Relaxed structures from a DFT study of the aqueous cleavage of the Si-O bond of SiF3-OSn(OH)3 (a cluster model of a silicate of Sn) by acid hydrolysis with H3O⁺; 3 further explicit waters

They can include metastable forms and fragments. Learned potentials proposed many of the starting structures.

The reactants' complex (3 F, 12 H, 8 O, 1 Si and 1 Sn atoms, charge +1, singlet), relaxed in B3LYP-D4 in a continuum of water:
25
pbc="F F F"
O -0.9 1.299 -2.872
Sn -0.781 0.751 -0.958
O -0.673 0.173 1.164
O -1.759 -1.188 -1.247
O 0.954 -0.27 -1.223
Si 2.098 -1.207 -0.721
F 1.595 -2.557 -0.035
F 3.057 -0.535 0.364
F 3.058 -1.669 -1.903
O -2.483 1.709 -0.537
O 0.505 2.418 -0.359
O -1.169 -2.468 1.012
O 1.534 1.524 1.928
H -0.143 0.963 -3.379
H -0.777 -0.8 1.337
H -2.714 -1.135 -1.427
H -2.706 1.624 0.403
H 0.048 3.273 -0.273
H 0.127 0.515 1.642
H 1.599 2.065 2.731
H 0.994 2.258 0.501
H -1.823 -2.948 1.546
H -0.391 -3.047 0.949
H 2.389 1.072 1.837
H -1.64 -1.819 -0.479

The products' complex (3 F, 12 H, 8 O, 1 Si and 1 Sn atoms, charge +1, singlet), relaxed in B3LYP-D4 in a continuum of water:
25
pbc="F F F"
O -0.667 1.681 -0.385
Sn -0.417 -0.075 -1.608
O -0.082 1.187 -3.111
O -0.334 -1.906 -2.389
O -1.034 -1.072 0.179
Si 1.162 0.292 2.779
F 0.654 1.636 1.828
F 1.513 1.337 3.979
F 1.671 -0.999 3.737
O 1.607 -0.033 -0.915
O 2.286 -0.052 1.582
O -2.591 0.176 -1.861
O -0.385 -0.34 2.607
H -0.182 1.688 0.489
H 0.034 0.708 -3.949
H -0.209 -1.867 -3.352
H -3.152 -0.546 -1.52
H 2.152 0.65 -1.346
H 1.854 -0.034 0.074
H -1.586 1.95 -0.211
H 2.847 -0.824 1.757
H -2.889 0.359 -2.771
H -0.901 -2.037 0.181
H -0.546 -1.147 3.121
H -0.802 -0.73 1.105

An intermediate (3 F, 12 H, 8 O, 1 Si and 1 Sn atoms, charge +1, singlet), relaxed in B3LYP-D4 in a continuum of water:
25
pbc="F F F"
O 0.001 1.52 2.104
Sn 0.969 0.253 0.608
O 2.483 -0.205 1.79
O -0.219 -1.453 1.294
O -0.457 0.773 -0.644
Si -2.076 0.484 -0.631
F -2.037 -0.259 -2.186
F -2.3 1.236 0.922
F -3.095 1.599 -1.247
O 2.069 1.964 -0.168
O 1.834 -0.937 -0.908
O 0.226 -1.69 -2.713
O -2.563 -0.961 0.08
H -0.968 1.545 1.883
H 2.364 0.153 2.686
H -0.224 -1.612 2.255
H 2.731 2.367 0.423
H 1.191 -1.259 -1.661
H 1.534 2.688 -0.542
H 0.088 1.247 3.036
H 2.37 -1.694 -0.611
H 0.552 -1.476 -3.602
H -0.598 -1.164 -2.6
H -2.705 -1.686 -0.549
H -1.17 -1.432 0.982

An intermediate (3 F, 12 H, 8 O, 1 Si and 1 Sn atoms, charge +1, singlet), relaxed in B3LYP-D4 in a continuum of water:
25
pbc="F F F"
O -0.848 2.137 -0.898
Sn -0.007 0.349 -1.067
O 1.924 1.246 -0.53
O 0.249 0.758 -3.212
O -0.326 -0.16 0.972
Si -0.75 -1.721 1.777
F 0.674 -2.36 1.289
F -1.166 -3.14 2.56
F -0.718 -0.919 3.193
O -1.972 -0.466 -1.463
O 0.83 -1.384 -1.542
O -2.061 -1.811 0.753
O 1.437 1.596 2.064
H -0.19 2.845 -0.99
H 1.947 1.472 0.445
H 0.296 1.695 -3.475
H -2.208 -1.033 -0.663
H 1.096 -1.864 -0.739
H 2.699 0.684 -0.713
H 1.146 2.472 2.365
H 0.208 0.451 1.544
H -2.678 0.197 -1.568
H -2.602 -2.612 0.834
H 2.055 1.276 2.741
H 0.966 0.291 -3.679

An intermediate (3 F, 12 H, 8 O, 1 Si and 1 Sn atoms, charge +1, singlet), relaxed in B3LYP-D4 in a continuum of water:
25
pbc="F F F"
O -2.33 -0.902 1.863
Sn -0.63 -0.552 0.887
O 0.516 -1.447 2.547
O -0.134 1.312 1.516
O 1.035 -0.759 -0.179
Si 2.336 0.083 -0.64
F 3.333 -1.235 -0.854
F 3.319 0.712 0.493
F 2.515 0.52 -2.198
O -1.69 0.049 -0.908
O -0.966 -2.631 0.212
O 1.42 1.781 -0.501
O -0.521 1.908 -2.373
H -2.598 -0.121 2.375
H -0.007 -1.933 3.211
H -0.902 1.877 1.697
H -2.629 0.27 -0.781
H -1.894 -2.892 0.07
H 1.26 -2.024 2.297
H -1.013 2.739 -2.477
H -0.475 -2.889 -0.589
H 0.85 1.814 0.332
H -0.296 1.621 -3.274
H -1.281 0.77 -1.48
H 0.78 1.929 -1.247

An intermediate (3 F, 12 H, 8 O, 1 Si and 1 Sn atoms, charge +1, singlet), relaxed in B3LYP-D4 in a continuum of water:
25
pbc="F F F"
O 0.821 0.048 -1.602
Sn -1.088 0.24 -0.973
O -1.366 -1.72 -1.957
O -0.666 1.886 0.378
O -0.284 -1.037 0.745
Si 1.143 -1.791 1.266
F 0.283 -3.006 2.001
F 1.866 -2.807 0.24
F 1.858 -1.387 2.661
O -1.656 1.419 -2.486
O -2.811 -0.224 -0.081
O 2.089 -0.439 0.499
O 1.632 1.871 1.7
H 1.099 0.789 -2.166
H -2.274 -1.945 -2.229
H 0.207 1.902 0.878
H -2.615 1.568 -2.468
H -3.103 0.502 0.496
H -0.792 -1.881 -2.727
H 2.221 2.621 1.512
H -1.094 -1.449 1.1
H 2.055 0.425 1.007
H 1.727 -0.202 -0.442
H 1.531 1.852 2.667
H -0.784 2.766 -0.021
